Computed values

Compound & Symmetry & Case & Theory & Result \\
\hline
hexagonal ordered W$_{0.5}$Mo$_{0.5}$SeTe & P$\bar{6}$m2 & +1.5% uniaxial deformation along [1$\bar{1}$00] & rVV10 & mean transverse strain -0.314 % \\
AlC$_2$Mo$_3$ MAX phase & - & biaxially strained by -1.2% in the (0001) plane & AM05 & density of states within about 0.4 eV of the Fermi level 0.749 states/eV per atom \\